Cs₂FCl (R3̄m) was studied in SevenNet-0 (machine-learned potential), where its shear modulus (Hill average) equals 6.89 GPa, its Young's modulus (Hill average) equals 18.18 GPa, its elastic constant C11 equals 25.73 GPa, its elastic constant C12 equals 14.20 GPa, its elastic constant C13 equals 11.81 GPa and its elastic constant C33 equals 24.30 GPa.
NaScF4 (Cmmm) (at 1 GPa) was studied in GGA-PBEsol, where its shear modulus (Hill average) equals 21.62 GPa and its Young's modulus (Hill average) equals 57.26 GPa.
Sc₂O₂Te (I4/mmm) was studied in MACE-MPA-0 (machine-learned potential), where its shear modulus (Hill average) equals 38.24 GPa, its Young's modulus (Hill average) equals 99.48 GPa, its elastic constant C11 equals 193.7 GPa, its elastic constant C12 equals 79.89 GPa, its elastic constant C13 equals 37.37 GPa and its elastic constant C33 equals 104.3 GPa.
AgAl₅ (C2/m) was studied in MACE-MPA-0 (machine-learned potential), where its shear modulus (Hill average) equals 21.79 GPa, its Young's modulus (Hill average) equals 60.08 GPa, its Poisson's ratio (Hill average) equals 0.379, its longitudinal speed of sound in a polycrystal equals 5.248 km/s, its transverse speed of sound in a polycrystal equals 2.320 km/s and its elastic Debye temperature equals 305.6 K.
Within EAM (force field), hcp cobalt is found to have a shear modulus (Hill average) of 66.67 GPa, a Young's modulus (Hill average) of 179.0 GPa, an elastic constant C11 of 264.9 GPa, an elastic constant C12 of 158.8 GPa, an elastic constant C13 of 124.0 GPa and an elastic constant C33 of 362.2 GPa. Experiment gives it a shear modulus of 75 GPa, a Young's modulus of 207 GPa (hcp, average), a C11 of 307.1 GPa (hcp, single crystal, 298 K), a C12 of 165 GPa (hcp), a C13 of 102.7 GPa (hcp, single crystal, 298 K) and a C33 of 358 GPa (hcp, single crystal).
lead hafnate (Pm3̄m) (in the PbTiO₃ lattice) was studied in r²SCAN, where its shear modulus (Hill average) equals 129.9 GPa, its Young's modulus (Hill average) equals 343.6 GPa, its elastic constant C11 equals 631.7 GPa, its elastic constant C12 equals 167.8 GPa and its elastic constant C44 equals 86.33 GPa.
Within PET-MAD-S 1.6 (machine-learned potential), ZrTi₂Cd₂Sn₂ (Fmmm) is found to have a shear modulus (Hill average) of 47.38 GPa and a Young's modulus (Hill average) of 121.8 GPa.
Within PET-OMat-S (machine-learned potential), AlGaP₂ (P3m1) is found to have a shear modulus (Hill average) of 47.18 GPa, a Young's modulus (Hill average) of 118.1 GPa, an elastic constant C11 of 147.5 GPa, an elastic constant C12 of 54.16 GPa, an elastic constant C13 of 34.48 GPa and an elastic constant C33 of 172.7 GPa.
Within PET-MAD-S 1.6 (machine-learned potential), YScInN₃ (P3m1) is found to have a shear modulus (Hill average) of 106.0 GPa, a Young's modulus (Hill average) of 264.3 GPa, an elastic constant C11 of 339.5 GPa, an elastic constant C12 of 98.81 GPa, an elastic constant C13 of 83.32 GPa and an elastic constant C33 of 352.4 GPa.
Zr₂GaSi₃ (C2/m) was studied in PET-OMat-S (machine-learned potential), where its shear modulus (Hill average) equals 76.10 GPa and its Young's modulus (Hill average) equals 186.6 GPa.
LiZn₇ (P6̄m2) was studied in MACE-MPA-0 (machine-learned potential), where its shear modulus (Hill average) equals 17.60 GPa, its Young's modulus (Hill average) equals 47.92 GPa, its elastic constant C11 equals 75.53 GPa, its elastic constant C12 equals 47.76 GPa, its elastic constant C13 equals 48.39 GPa and its elastic constant C33 equals 78.47 GPa.
Within PET-OMAD-S (machine-learned potential), Hf₄VC₅ (R3̄m) is found to have a shear modulus (Hill average) of 176.6 GPa, a Young's modulus (Hill average) of 426.7 GPa, an elastic constant C11 of 472.8 GPa, an elastic constant C12 of 124.8 GPa, an elastic constant C13 of 136.8 GPa and an elastic constant C33 of 450.0 GPa.
FeCoPdNi (Pmm2) was studied in EAM (force field), where its shear modulus (Hill average) equals 50.18 GPa, its Young's modulus (Hill average) equals 136.3 GPa, its Poisson's ratio (Hill average) equals 0.358, its longitudinal speed of sound in a polycrystal equals 4.891 km/s, its transverse speed of sound in a polycrystal equals 2.302 km/s and its elastic Debye temperature equals 334.4 K.
B₂Te₅ (I4/m) was studied in PET-OMat-S (machine-learned potential), where its shear modulus (Hill average) equals 16.89 GPa, its Young's modulus (Hill average) equals 41.87 GPa, its elastic constant C11 equals 55.28 GPa, its elastic constant C12 equals -0.15 GPa, its elastic constant C13 equals 12.29 GPa and its elastic constant C33 equals 96.57 GPa.
Within SevenNet-l3i5 (machine-learned potential), MoNbVSi₆ (P2) is found to have a shear modulus (Hill average) of 64.44 GPa and a Young's modulus (Hill average) of 173.3 GPa.
HfZr₃S₈ (P4̄m2) was studied in SevenNet-0 (machine-learned potential), where its shear modulus (Hill average) equals 19.03 GPa, its Young's modulus (Hill average) equals 54.14 GPa, its elastic constant C11 equals 156.3 GPa, its elastic constant C12 equals 133.6 GPa, its elastic constant C13 equals 79.83 GPa and its elastic constant C33 equals 156.1 GPa.